DFT results

With r2SCAN-L, we obtain for Zn4Mg4Co (space group P-6, #174) an average DOS within approximately ±0.4 eV of the Fermi level of 0.495 states/eV per atom.
With PBEsol, we obtain for manganese substituting for titanium (next to 4 Bi and 8 Ti) in BiTi7 (space group I4/mmm, #139) (sublattice concentration 1/28) (remark: doubtful: it relaxed to a cell whose proportions differ from the given one's by over 8%) an average DOS within approximately ±0.4 eV of the Fermi level of 1.306 states/eV per atom, a DOS spin polarization near EF of -3.15 %, a total spin moment per cell of 6.028 μ_B and a maximum spin magnetic moment on a single atom of 3.459 μ_B.
With r2SCAN, we obtain for scandium substituting for zirconium (site 1 of 2) in ordered Hf0.5Zr0.375Ti0.125 (space group Pmn21, #31) (sublattice concentration 1/12) an average DOS within approximately ±0.4 eV of the Fermi level of 0.926 states/eV per atom.
With PBEsol, we obtain for ScTa6Nb2 (space group Immm) an average DOS within approximately ±0.4 eV of the Fermi level of 1.364 states/eV per atom and an energy of mixing ΔE_mix (reference states: ScNb8 and ScTa8, both in space group I4/mmm) of 4.717 meV atom⁻¹.
With HSE06, we obtain for Pt2YGe2 (space group Cmme, #67) an average DOS within approximately ±0.4 eV of the Fermi level of 0.424 states/eV per atom.
With HSE06, we obtain for ZnPd2LaMg (space group I-4m2, #119) an average DOS within approximately ±0.4 eV of the Fermi level of 0.415 states/eV per atom.
With r2SCAN, we obtain for the neutral zirconium vacancy (11-fold site) in Sn2Ni3Zr2 (space group R3m, #160) (28-atom supercell) an average DOS within approximately ±0.4 eV of the Fermi level of 0.564 states/eV per atom.
Calculations on Hf3S2Te4 (space group P3m1) with HSE06+D3(BJ) (remark: doubtful) yield an average DOS within approximately ±0.4 eV of the Fermi level of 0.114 states/eV per atom.
Calculations on Sn substituting for Ga in IrPdCuGa (space group F-43m) (1 in 8) with PBEsol yield an average DOS within approximately ±0.4 eV of the Fermi level of 0.383 states/eV per atom.
Calculations on a neutral Ru-on-Ta antisite in TaRuPtPd (space group Pmmm) (32-atom cell) with HSE06 yield an average DOS within approximately ±0.4 eV of the Fermi level of 0.600 states/eV per atom.
Calculations on the neutral tungsten vacancy (next to 1 S and 5 Se) in W3TaS3Se5 (space group Pm, #6) (24-atom supercell) with rVV10 yield an average DOS within approximately ±0.4 eV of the Fermi level of 0.469 states/eV per atom.
Calculations on neutral interstitial zinc in ordered CaMg0.5Zn1.5 (space group R-3m, #166) (24-atom supercell) with r2SCAN yield an average DOS within approximately ±0.4 eV of the Fermi level of 0.478 states/eV per atom.
Calculations on a neutral C interstitial in In4Bi3 (space group R-3) (28-atom cell) with SG4 yield an average DOS within approximately ±0.4 eV of the Fermi level of 0.472 states/eV per atom.
With BEEF-vdW, we obtain for spinel V2FeO4 an average DOS within approximately ±0.4 eV of the Fermi level of 0.746 states/eV per atom and a maximum spin magnetic moment on a single atom of 3.382 μ_B.
With LDA, we obtain for Co4GaSe8 (space group I-4m2) an average DOS within approximately ±0.4 eV of the Fermi level of 0.648 states/eV per atom.
Calculations on zinc substituting for silver in AgMo7 (space group C2/m, #12) (sublattice concentration 1/4) with r2SCAN yield an average DOS within approximately ±0.4 eV of the Fermi level of 0.658 states/eV per atom.